Computed values

Compound	Symmetry	System	Method	Remark	Result	experiment
Cu5SbTi	P4/mmm, #123	-	HSE	-	softest optical mode frequency at q = 0 (negative if unstable) 61.15 cm⁻¹	-
NSbTi2	R3m, #160	-	r²SCAN	-	formation energy per atom -1.12 eV atom⁻¹	-
AlNaS2	I-4m2, #119	-	HSE	-	calculated energy gap 3.53 eV	-
ScSnTe	P4/nmm	at 4 GPa	PET-OMat-S (machine-learned potential)	-	softest optical mode frequency at q = 0 (negative if unstable) 52.48 cm⁻¹	-
AsNa3Sb2Sr3	P-62m, #189	at 3 GPa	r²SCAN	-	a 7.914 Å; cell length c 4.676 Å; density ρ 4.257 g/cm³; avg. NN distance r_NN 3.081 Å; shortest Na–neighbor distance in the first coordination shell 2.979 Å; distance from sodium to the furthest atom in its first coordination sphere 3.702 Å	-
Lu5O12WY	P1, #1	-	HSE	-	calculated E_g (direct) 4.454 eV	-
Cd2MgTe4Zn	Cm, #8	-	BEEF-vdW	-	electron band mass 0.09 m_0	-
AgAu	Fd-3m, #227	-	rSCAN	doubtful: it includes the strain energy of another functional's geometry	formation energy per atom -0.05 eV atom⁻¹	Ag0.5Au0.5 (alloy, Fm-3m): formation enthalpy = -0.95 kcal/mol (solid solution)